When AgTiO(PO4) [C2/c] is calculated with r²SCAN shifted to the HSE06 gap, the direct absorption edge (α = 1 μm⁻¹) is 3.16 eV, the calculated absorption onset energy minus bandgap is 0.09 eV, the direct absorption edge (α = 10 μm⁻¹) is 3.34 eV, the direct optical absorption coefficient α at λ = 589 nm is 0.00 per μm and the limiting efficiency of a 0.5-micrometre-thick solar cell based on the direct absorption spectrum is 3.0 %.
When Cu₂BaP₂S₆ [P-1] is calculated with r²SCAN shifted to the HSE06 gap, the direct absorption edge (α = 1 μm⁻¹) is 3.29 eV, the calculated absorption onset energy minus bandgap is 0.33 eV, the direct absorption edge (α = 10 μm⁻¹) is 3.72 eV, the direct optical absorption coefficient α at λ = 589 nm is 0.00 per μm and the limiting efficiency of a 0.5-micrometre-thick solar cell based on the direct absorption spectrum is 2.3 %.
When AcTlNa₂Br₆ [R3] is calculated with r²SCAN+rVV10 shifted to the HSE06 gap, the direct absorption edge (α = 1 μm⁻¹) is 4.99 eV, the calculated absorption onset energy minus bandgap is 0.01 eV, the direct absorption edge (α = 10 μm⁻¹) is 5.27 eV, the direct optical absorption coefficient α at λ = 589 nm is 0.00 per μm and the limiting efficiency of a 0.5-micrometre-thick solar cell based on the direct absorption spectrum is 0.0 %.
When Li4BeN2 [R-3m] is calculated with r²SCAN shifted to the HSE06 gap, the direct absorption edge (α = 1 μm⁻¹) is 3.95 eV, the calculated absorption onset energy minus bandgap is 0.91 eV, the direct absorption edge (α = 10 μm⁻¹) is 4.39 eV, the direct optical absorption coefficient α at λ = 589 nm is 0.00 per μm and the limiting efficiency of a 0.5-micrometre-thick solar cell based on the direct absorption spectrum is 0.3 %.